Simulation summary

formula	case	functional	remark	result
otherwise H-covered Si(110)	band of the rock of SiH2 bonded to Ge and Si (mixed with the rock of SiH3 bonded to Si; one mode per cell) at the reacting site after the step Si2H6(g) → Si2H5* + H* (at two bonded surface atoms (bare Ge and bare Ge)), 1.3 nm² cell	r2SCAN+rVV10	not checked against measurements; this method's intensities are noisy on Si and Ge, and weak ones by twofold or more; the product may have lower forms; less sure, as it couples to atoms that were held	IR intensity per cell with the field normal to the surface 0.5 km/mol
AlN(10-10) with 1 ML NH2 atop surface Al and 1 ML H atop surface N (one per site)	band of the antisymmetric C-H stretch of CH3 bonded to N (mixed with the C-H stretch of CH3 bonded to N; the lower in wavenumber of 2 such; 5 modes per cell) at the reacting site after the step N-H* + Hf(NMe2)4 → N-Hf(NMe2)3* + HNMe2, 0.9 nm² per periodic cell	rev-vdW-DF2	not checked against measurements; the product may have lower forms	IR intensity per cell with the field normal to the surface 58 km/mol
β-Si3N4(0001) with 6.0 NH2/nm² and 6.0 NH/nm²	band of the skeletal bend at C bonded to three C and Hf (mixed with the skeletal bend at CH bonded to two C and Hf; the lower in wavenumber of 2 such; 4 modes per cell) at the reacting site after the step N-H* + Hf(MeCp)2Me(OMe) → N-Hf(MeCp)2(OMe)* + CH4, 1.5 nm² per periodic cell	rev-vdW-DF2	not checked against measurements; the product may have lower forms; less sure, as it couples to atoms that were held	IR intensity per cell with the field normal to the surface 2.6 km/mol
SiO2(101) (α-cristobalite, 4.9 single silanols/nm²)	band of the C-C stretch of CH3 bonded to C (mixed with the wag of CH2 bonded to C and Si; one mode per cell) at the reacting site after the step O-H* + Si(nPr)Cl3 → O-Si(nPr)Cl2* + HCl, 1.6 nm² per periodic cell	r2SCAN+rVV10	not checked against measurements; the product may have lower forms	IR intensity per cell with the field normal to the surface 0.1 km/mol
hydroxylated monoclinic HfO2(-111), with 2.3 terminal OH and 2.3 bridging OH per nm²	band of the antisymmetric deformation of CH3 bonded to C (2 modes per cell) at the reacting site after the step O-H* + ZnEt2 → O-ZnEt* + C2H6, 1.3 nm² cell	DFT-PBEsol	not checked against measurements; the product may have lower forms	IR intensity per cell with the field normal to the surface 2.0 km/mol
H-covered Ge(001)-2×1	band of the bend of H bonded to two Ge (mixed with the bend of GeH bonded to two Ge; the lower in wavenumber of 2 such; one mode per cell) at the reacting site after the step H* + H* → H2(g) (with both atoms from the first of two neighbouring top atoms that aren't dimerised (GeH-H and GeH-H); each site atom also has an outer H), 2.6 nm² cell	r2SCAN+rVV10	not checked against measurements; this method's intensities are noisy on Si and Ge, and weak ones by twofold or more; the product may have lower forms	IR intensity per cell with the field normal to the surface 0.1 km/mol
hydroxylated α-Al2O3(0001), with 15.3 bridging OH per nm²	band of the O-H stretch of hydrogen-bonded OH bonded to two Al (the higher in wavenumber of 2 such; one mode per cell) at the reacting site after the step O-H* + Hf(OMe)4 → O-Hf(OMe)3* + MeOH, 1.4 nm² cell	DFT-PBEsol	not checked against measurements; the product may have lower forms	IR intensity per cell with the field normal to the surface 330 km/mol
stepped 4H-SiC(0001) (bilayer steps, H-covered)	band of the C-H stretch of CH bonded to three Si (one mode per cell) at the reacting site before the step H* + H* → H2(g) (at an atom of a step's edge and the lower terrace's nearest (C-H and Si-H); with very narrow terraces), 2.6 nm² per periodic cell	DFT-PBEsol	not checked against measurements; rough, from few k-points	IR intensity per cell summed over both in-plane directions 0.0 km/mol